Computed values

[HISS] an O dangling bond (backed by one Si) near the interface of SiO2 on Si0.75Ge0.25(110) strained to Si, 5.8 Å into the amorphous SiO2 from interface 1 (remark: one site in one model; shallow levels aren't counted): stable charge state for EF from EV to EC in Si₀.₇₅Ge₀.₂₅ = -1 e